Simulation summary

Within HSE06, SrCo2O3 (space group Cmmm) (+3.38% shear strain between [001] and [010]) (remark: doubtful) is found to have a net magnetization of 0.3 μ_B/atom.
L12 FePt3 (space group Pm-3m) (-0.8% uniaxial strain along [111]) was studied in r2SCAN (remark: not the ground state), where its net magnetization equals 1.2 μ_B/atom. As measured, unstrained FePt3 (disordered fcc, Fm-3m) has a saturation moment per atom of 1 μB (disordered by cold working, low temperature).
Within mBEEF, CdLa$_{2}$MnO$_{6}$ (space group R3, #146) (R3 ordering, 57% unlike pairs) is found to have a net magnetization of 0.3 μ_B/atom.
cobalt thiogallate (space group P$\bar{3}$m1, #164) was studied in LDA, where its net magnetization equals 0.1 μ_B/atom.
FeCoPtAu$_{5}$ (space group Pmm2, #25) was studied in MS-PBEl, where its net magnetization equals 0.7 μ_B/atom.
Within HISS, GdO$_{2}$ (space group Fm$\bar{3}$m, #225) is found to have a net magnetization of 2.0 μ_B/atom.
Within PBEsol+SOC, L12 triiron aluminide is found to have a net magnetization of 1.7 μ_B/atom. As measured, Fe3Al (Fm-3m) has a saturation moment per atom of 1.3 μB.
Within HSE06, Fe$_{5}$Co$_{6}$In (space group Immm, #71) is found to have a net magnetization of 2.1 μ_B/atom.
Within TASK, iron(II) diphosphate (space group C2/m, #12) (ε_[010] = +1%, uniaxial) is found to have a net magnetization of 0.7 μ_B/atom.
ZrTaCoSi$_{2}$ (space group I$\bar{4}$m2, #119) was studied in WC, where its net magnetization equals 0.3 μ_B/atom.
KAc2OsSe6 (space group Fm-3m) was studied in TPSS, where its net magnetization equals 0.3 μ_B/atom.
BaMn$_{3}$O$_{4}$ (space group Cmmm, #65) was studied in EV93 (remark: doubtful), where its net magnetization equals 1.3 μ_B/atom.
Within OFR2, Au$_{2}$Co$_{2}$TeO$_{6}$ (space group C2/m, #12) is found to have a net magnetization of 0.5 μ_B/atom.
W$_{2}$MoCo (space group R$\bar{3}$m, #166) was studied in PBEsol, where its net magnetization equals 0.2 μ_B/atom.
Within HSE06, MnCoPd2Ni8 (space group I4mm) is found to have a net magnetization of 1.1 μ_B/atom.
TiFe2Ga (space group P4/mmm) was studied in PBEsol, where its net magnetization equals 0.2 μ_B/atom.